Calculated properties

Within RPBE on rescaled r²SCAN geometries, ditungsten nitride [I41/amd] (remark: not checked against measurements) is found to have a bulk ballistic conductance per unit area along [110] at 300 K of 0.873 ×10¹⁵ S/m².
Pd2Si [P-62m] (Fe2P-type structure, in tension along [2-1-10], other stresses relaxed) was studied in RPBE, where its true tensile stress at 13.8% strain equals 5.98 GPa, its true tensile stress at 15% strain equals 5.90 GPa and its true tensile stress at 17.5% strain equals 5.49 GPa.
Within DFT (r2SCAN), lithium on the gallium sublattice at a threading mixed dislocation with b = 1/3⟨11-23⟩ in gallium(III) nitride [P63mc] (b = (1/3)⟨11-23⟩, u = [0001], gliding on (1-100), lowest-energy core of those found, linear defect density 1/(10.4 Å)) (remark: this method missed its lab check in Si; may not be converged with the cell's size) is found to have a binding energy to the dislocation (positive = attractive) for a mid-gap Fermi level, charge state 0 at the core and -2 in the bulk of 2.49 eV, a dislocation binding energy of the defect with charge 0, positive if attractive of 3.88 eV, a dislocation binding energy of the defect with charge -1, positive if attractive of 2.60 eV and a dislocation binding energy of the defect with charge -2, positive if attractive of 1.85 eV.
the Re–Ir pair (neutral atoms, isolated) (lowest state found, repulsive part of V(R), classical collision of moving Ir with stationary Re, lab-frame projectile energy) was studied in scalar-relativistic r²SCAN (remark: not checked against measurements), where its nuclear contribution to the stopping cross section at 203 eV equals 524 eV Å², its nuclear contribution to the stopping cross section at 610 eV equals 1090 eV Å², its nuclear contribution to the stopping cross section at 2032 eV equals 2220 eV Å² and its nuclear contribution to the stopping cross section at 6097 eV equals 3950 eV Å².
Within HISS + transition-state theory with a kT/h prefactor, trivalent Ge center back-bonded to two Ge atoms and one O atom near the Ge(001)/GeO2 interface (0.9 Å into the Ge from interface 1, total charge 0, reaction: Ge-H + NH3 → Ge-NH2 + H2) (remark: one path at one site in one model; the bonds that change differ from those named; an end point may not be fully relaxed; may include a change elsewhere in the stack; more than one step, with one saddle converged; not checked against measurements) is found to have a common logarithm of the zero-point-corrected back-reaction rate in s⁻¹ at 125 °C of -13.5 and a common logarithm of the zero-point-corrected back-reaction rate in s⁻¹ at 400 °C of -2.5.
rock salt AlN with Be on 25% of the cation sites and Zr on 25% of the cation sites (stress-free, one quasi-random Al24Be12Zr12N48 cell) was studied in r²SCAN+rVV10, where its ECN of Al equals 5.5, its mean bond distance of Al to its bonded neighbours equals 2.037 angstrom, its ECN of Zr equals 5.5, its mean bond distance of Zr to its bonded neighbours equals 2.163 angstrom, its ECN of Be equals 3.0 and its mean bond distance of Be to its bonded neighbours equals 1.706 angstrom.
an antiparallel bilayer of CdI2-type ZnBr2 on GaSe midway between AbbA BaC and AbbA CbA stacking (sites lettered from the bottom, anions in capitals, strained to a common lattice) was studied in HSE06-D3(BJ) on r²SCAN+rVV10 geometries (remark: not checked against measurements; sensitive to the layer spacing, which this method didn't relax), where its ΔE_stack w.r.t. AbbA BaC equals 14.83 meV per unit cell.
Within optB88-vdW on rev-vdW-DF2 geometries, an ordered monolayer of the amine C18H39N (R-NH2 → RNH2*, R = octadecyl) on bare m-ZrO2(001) surface (3.73 × 10¹⁴ molecules/cm², 1 per cell) (remark: this kind of calculation missed its lab check; such changes were mostly too negative; the surface may rebuild to a lower form) is found to have a work function change upon coating (vacuum level shift, no band bending) of -2.31 eV.
Within PBE0-D3(BJ)/SMD//B3LYP-D4, breaking of the Si–P bond of cluster Si(OH)3–PH2 (model of phosphorus-doped Si) by OH⁻ ions in water (microsolvated by 3 extra waters, 1 mol/L etchant, associative route) (remark: this method missed its lab check; the change with temperature is unreliable) is found to have a log10 of the per-bond transition state theory rate in s⁻¹ at 80 °C in 1 M etchant of 3.9.
Within HSE06 on r²SCAN geometries, an In atom (bonded to 6 O at 2.14 to 2.28 Å) (the lower in coupling of 2 such) in amorphous indium-zinc oxide (2:1 In:Zn) (quenched sample no. 6, free of defects) (remark: such values missed their lab check, which had only other elements; a learned potential made the glass) is found to have a C_Q(¹¹⁵In) of -141 MHz.
an added Au atom in a-Si3N4 (average of the lowest-energy sites of the cells) was studied in DFT (r2SCAN) (remark: not checked against measurements; a learned potential made the glass; the guest binds to a flaw of the glass in some cells), where its charge-state transition level (+1/−1) referenced to the VBM equals 1.54 eV.
Within rev-vdW-DF2, an ordered monolayer of the sulfonic acid C12H26O3S (R-SO3H → RSO3* + H*, R = dodecyl, H* on a surface anion) on bare rutile GeO2(110) (remark: not checked against measurements; sensitive to the slab's thickness; a small difference, which magnifies errors) is found to have a reaction energy per additional molecule as coverage goes from 2.80 to 3.74 nm⁻² (negative if favourable) of -2.0 eV.
Within ωB97M-V/SMD//B3LYP-D4, the first TS of aqueous Si–N bond scission in the silicon nitride cluster model Si(NH2)3–NH2 by the F⁻ anion (4 further explicit waters, etchant at 1 mol/L, associative path; at this point: Si-F forms) is found to have a Wiberg bond index of the Si–N bond to the leaving group of 0.79, a charge of the central Si in Knizia's intrinsic atomic orbital scheme of 1.72 e, a leaving-nitrogen IAO charge of -1.05 e and a Wiberg bond index of the forming Si–F bond of 0.19.
The metal atom (of those within 4 Å) whose 1s level changes most at interstitial H (charge +1) in InGaZnO4 (amorphous, quench rate = 270 K/ps) was studied in LAK ΔSCF on r²SCAN geometries (remark: not checked against measurements; a learned potential made the glass; some sites include a lasting rearrangement of the glass), where its 1σ scatter in ΔE_B(Ga 2p) over 14 sites where the atom is Ga equals 0.21 eV and its 1σ scatter in ΔE_B(Zn 2p) over 13 sites where the atom is Zn equals 0.30 eV.
Be/Si co-doped zinc-blende GaN (12.5% Be and 12.5% Si, as fractions of cation sites) (zero pressure, one Ga36Be6Si6N48 SQS) was studied in DFT-LDA (remark: not checked against measurements), where its energy difference from the wurtzite phase, E − E_wurtzite equals -19.8 meV per formula unit.
Mn at the Pb position in PZT 50/50 [R3m] (at the 3a Wyckoff position with 9 O nearest neighbours, average distance 2.77 Å) was studied in DFT (r2SCAN) (remark: this charge state isn't settled), where its distance between Mn and its nearest neighbor O in the -1 charge state equals 2.12 angstrom and its off-center displacement of Mn (charge state -1) equals 0.72 angstrom.
The reaction AlCl3(g) + NH2* → NH(AlCl2)* + HCl(g) (exchange with a surface group; the two bonds swap partners) at a surface Al atom on H-precovered AlN(0001), reaction site excepted (three-quarters of the surface atoms H-terminated, an adjacent Al among them, A = 1.00 nm² per cell) was studied in r²SCAN+rVV10 (remark: not checked against measurements; a higher saddle may lie on the way; a lower path may exist; no saddle was found; the surface rearranged as it relaxed), where its E_act, measured from the start of the reaction coordinate equals 3.23 eV.
Within r²SCAN+rVV10, a loss peak (mostly the O-H stretch of weakly hydrogen-bonded OH bonded to Si; the higher in wavenumber of 2 such) in the infrared difference spectrum (after less before, reacting groups only, field normal to the surface, 20 cm-1 line width) of the step O-H* + BCl3 → O-BCl2* + HCl on (101) surface of α-cristobalite SiO2 with 4.9 Q³ silanols/nm² (supercell cross-section 1.6 nm²) (remark: not checked against measurements; the product may have lower forms) is found to have a decrease in IR intensity per cell (single-line equivalent, matched by peak height) of 8.7 km/mol.
Within TASK, Ga vacancy point defect near the junction of GaN(0001) and Al0.5Ga0.5N lattice-coherent with it in the plane (4.2 Å into GaN from interface 2, N-face GaN (000-1) / Al0.5Ga0.5N, 4-fold N coordination) (remark: one site in one model; the same calculation in HSE06 missed its lab check) is found to have a thermodynamic charge-state transition energy (0/-1) from the valence band top of GaN of 0.87 eV, a thermodynamic charge-state transition energy (-1/-2) from the valence band top of GaN of 1.31 eV and a thermodynamic charge-state transition energy (-2/-3) from the valence band top of GaN of 1.75 eV.
The etch step (*N)2(*NH)SiH + H2O(g) → (*N)2(*NH)Si(OH) + H2(g) (H2O replacing H) on β-Si3N4(0001) with 6.0 NH and 6.0 Si-H per nm² (supercell cross-section 1.50 nm²) was studied in HSE06-D3(BJ)//r²SCAN+rVV10 with a CCSD(T) cluster correction (remark: not checked against measurements), where its adsorption energy E_ads before reaction (negative = exothermic) equals -0.36 eV, its energy of the separated products relative to the separated reactants equals -1.02 eV, its ΔE_rxn from isolated reactants to adsorbed products (before desorption) equals -1.09 eV and its E_des of the gaseous product equals 0.07 eV.
the reaction Al(Me-amd)Cl* → AlCl* + Me-amd* on Al-terminated Ni2Al3(10-11) (Me-amd: N,N'-dimethylacetamidinate) was studied in r²SCAN+rVV10//rev-vdW-DF2 (remark: this method puts whole depositions too far uphill), where its reaction energy at infinite separation of the adsorbed species equals 0.09 eV.
the decomposition of surface-bound SiH4 to surface-bound SiH3 and H on Rh(211) with 5.6 coadsorbed Cl atoms per nm² (cell cross-section 1.07 nm^2) was studied in RPBE//rev-vdW-DF2 (remark: any barrier to entering the layer is left out; no saddle, as the path falls straight to the products), where its top of the proposed energy profile, with the gas-phase reactant as the zero of energy equals 0.45 eV.
An ordered monolayer of the phosphonic acid C10H6F17O3P (R-PO(OH)2 → RPO3H* + ½ H2, R = 1H,1H,2H,2H-perfluorodecyl) on bare WC(0001), ending in W (2.73 × 10¹⁴ molecules/cm², 1 per cell) was studied in rev-vdW-DF2 (remark: this kind of calculation missed its lab check), where its SAM thickness (uncoated surface's top atom to molecules' top atom, H atoms excluded) equals 13.2 angstrom.
Within DFT (r2SCAN), an O atom (bonded to 3 Ga; 2.73 Å from the defect) at interstitial H (charge -1; as H on metal; nearest metals Ga at 1.6 Å, Zn at 1.7 Å, Zn at 2.7 Å, Ga at 2.7 Å and Ga at 3.2 Å) in amorphous gallium-zinc oxide (1:1 Ga:Zn) (remark: such values missed their lab check; a learned potential made the glass; usually not the lowest form at this charge; includes a lasting rearrangement of the glass) is found to have a ¹⁷O NMR quadrupolar coupling parameter C_Q of 5.28 MHz and an asymmetry η_Q of the quadrupole coupling tensor of 0.18.
Within DFT (PBEsol), the band of the symmetric C-H stretch of CH3 bonded to Pt (3 modes per cell) at the reacting site after the step Pt(MeCp)Me3 → C9H15Pt* + H* (Pt(MeCp)Me3 dissociates at a C-H bond of the ring's methyl) on clean Ir(111) (supercell cross-section 1.0 nm²) (remark: such values missed their lab check in r2SCAN+rVV10; the product may have lower forms) is found to have an intensity-weighted ⟨ν̃_harm⟩ of 2943 cm^-1.
An O atom (bonded to 1 In and 2 Ga; 2.63 Å from the defect) at interstitial H (charge -1; as H on metal; nearest metals In at 1.9 Å, In at 2.1 Å, Ga at 2.8 Å, In at 3.0 Å and Ga at 3.0 Å) in amorphous In-Ga-Zn-O (In:Ga:Zn = 1:4:1) was studied in DFT (r2SCAN) (remark: such values missed their lab check; a learned potential made the glass; usually not the lowest form at this charge), where its ¹⁷O NMR quadrupolar coupling parameter C_Q equals 5.80 MHz and its asymmetry η_Q of the quadrupole coupling tensor equals 0.33.
Te at the Sb position in gallium antimonide (charge +1, atom: Sb with 4 Ga at 2.64 to 2.67 Å, 4.3 Å from the defect) was studied in HSE06 ΔSCF on r²SCAN geometries (remark: such values missed their lab check, which had only other elements; one k-point can split like atoms by about 0.3 eV), where its ΔE_B(Sb 3d) relative to the perfect crystal equals 0.23 eV.
Within DD-PBE0 on r²SCAN geometries, an extra Mn atom in organosilicate glass (SiCOH) with CH2 as a quarter of its bridges (charge +2, Fermi level at mid-gap, mean over cells' lowest sites) (remark: not checked against measurements; the glass is a bond-switching model) is found to have a solution energy with a gas-phase Mn atom as reference of -0.40 eV.
Co on Si's site in 3C-SiC [F-43m] (net spin 1 μB at charge 0 and 2 μB at charge -1, in a metastable form at charge -1) was studied in HISS (remark: such values missed their lab check), where its emission linewidth at 0 K for electron capture by the 0 charge state equals 0.38 eV and its FWHM at 0 K of the luminescence from hole capture by a centre of charge -1 equals 0.36 eV.
Within r²SCAN+rVV10//rev-vdW-DF2, CO dissociation (CO* → C* + O*) on Mo(110) with atomic chlorine preadsorbed at 8.9 nm⁻² (cell cross-section 1.12 nm^2) (remark: the same calculation in rev-vdW-DF2 missed its lab check on clean surfaces' barriers; the barrier may be too high, as the path starts above the reactants' lowest state; any barrier to entering the layer is left out) is found to have an E_TS relative to the gas-phase reactant of 0.12 eV.
Within HSE06 on r²SCAN geometries, a Zn atom (bonded to 4 O; 3.46 Å from the defect) at interstitial H (charge -1; as H on metal; nearest metals Zn at 1.6 Å, Zn at 1.8 Å, Zn at 3.0 Å, Zn at 3.0 Å and Zn at 3.2 Å) in amorphous Ga-Zn oxide (Ga:Zn = 1:5) (remark: such values missed their lab check; a learned potential made the glass; usually not the lowest form at this charge) is found to have a QCC C_Q for Zn-67 of 22.6 MHz.
An interstitial Ni atom in α-germanium monoselenide [Pnma] was studied in DD-RSH-CAM (remark: a lower state may be missing; less sure for a partly filled d or f shell; a charge may not be stable; this method missed its lab check), where its charge-state transition level (+2/+1) under the CBM equals 0.19 eV and its charge-state transition level (+1/0) under the CBM equals 0.17 eV.